| compound | space group | system | experiment | method | result |
|---|---|---|---|---|---|
| NbW4Mo | C2/m | - | - | DFT-r2SCAN | lattice constant a 9.549 Å; lattice constant b 4.507 Å; lattice constant c 5.505 Å; density 15.85 g/cm³; mean distance to the nearest neighbour 2.747 Å; β of the conventional cell 125.2 ° |
| YGe3 | Cmcm | - | - | DFT-r2SCAN | lattice constant a 4.022 Å; lattice constant b 21.11 Å; lattice constant c 3.897 Å; density 6.160 g/cm³; mean distance to the nearest neighbour 2.606 Å; shortest distance between two atoms 2.471 Å |
| RuNi8 | I4/mmm | - | - | DFT-r2SCAN | lattice constant a 7.475 Å; lattice constant c 3.540 Å; density 9.581 g/cm³; mean distance to the nearest neighbour 2.471 Å; shortest distance between two atoms 2.457 Å |
| Ti3Co5B2 | P4/mbm | - | a = 8.489, c = 3.038 Å (298 K) | DFT-r2SCAN | lattice constant a 8.354 Å; lattice constant c 3.046 Å |
| AuSbO2 | R-3m | - | - | DFT-r2SCAN | lattice constant a 3.612 Å; lattice constant c 18.29 Å; density 8.455 g/cm³; mean distance to the nearest neighbour 2.099 Å; mean distance from Sb to its 6 nearest neighbours 2.323 Å |
| SrRh6GeAs3 | P-6m2 | P substituting for As, 1 in 9 | - | DFT-r2SCAN | lattice constant a 7.214 Å; lattice constant c 3.821 Å; mean distance from the doped site to its 6 nearest neighbours 2.466 Å; change in volume per atom -0.710 % |
| Sr5Pb3F | Fmmm | O dopant on a F site (O_{F}), 1-in-4 replacement | - | DFT-r2SCAN | lattice constant a 12.35 Å; lattice constant b 12.36 Å; lattice constant c 15.96 Å; mean distance from the doped site to its 4 nearest neighbours 2.369 Å; change in volume per atom 0.298 % |
| CaBiO3 | R3 | Sn substituting for Bi (site 1 of 2), 1 in 6 | - | DFT-r2SCAN | lattice constant a 5.850 Å; lattice constant c 14.77 Å; mean distance from the doped site to its 6 nearest neighbours 2.113 Å; change in volume per atom -1.458 % |
| CaLaPd4Ge2 | P-6m2 | Sn dopant on a Ge site (Sn_{Ge}), 1-in-8 replacement | - | DFT-r2SCAN | lattice constant a 4.399 Å; lattice constant c 9.707 Å; mean distance from the doped site to its 6 nearest neighbours 2.681 Å; change in volume per atom 1.077 % |
| CsVCl6 | F-43m | Sn dopant on a vanadium site (Sn_{V}), 1-in-4 replacement | - | DFT-r2SCAN | lattice constant a 10.20 Å; mean distance from the doped site to its 6 nearest neighbours 2.449 Å; change in volume per atom 0.477 % |
| ordered MgIn0.75Al0.25 | P4/mmm | - | - | DFT-r2SCAN | lattice constant a 3.168 Å; lattice constant c 17.28 Å; density 4.487 g/cm³; mean distance to the nearest neighbour 3.086 Å; mean distance from Al to its 12 nearest neighbours 3.047 Å |
| Be12Cd4Zn8Te23Br | P3m1 | - | - | DFT-r2SCAN | lattice constant a 8.371 Å; lattice constant c 21.02 Å |
| SrMgPd | Pnma | - | - | DFT-r2SCAN | lattice constant a 7.597 Å; lattice constant b 4.500 Å; lattice constant c 8.754 Å; density 4.847 g/cm³; mean distance to the nearest neighbour 2.905 Å; shortest distance between two atoms 2.750 Å |
| YWN3 | R3c | Se dopant on a N site (Se_{N}), 1-in-24 replacement | - | DFT-r2SCAN | lattice constant a 5.587 Å; lattice constant c 14.04 Å; mean distance from the doped site to its nearest neighbour 2.496 Å; change in volume per atom 5.754 % |
| VHf2TaC4 | R-3m | Zr dopant on a Hf site (Zr_{Hf}), 1-in-8 replacement | - | DFT-r2SCAN | lattice constant a 3.173 Å; lattice constant c 30.91 Å; mean distance from the doped site to its 6 nearest neighbours 2.305 Å; change in volume per atom 0.290 % |
| MgZn2O3 | Cc | - | - | DFT-HSE06 | lattice constant a 5.590 Å; lattice constant b 9.675 Å; lattice constant c 5.600 Å; density 4.727 g/cm³; mean distance to the nearest neighbour 1.970 Å; β of the conventional cell 109.6 ° |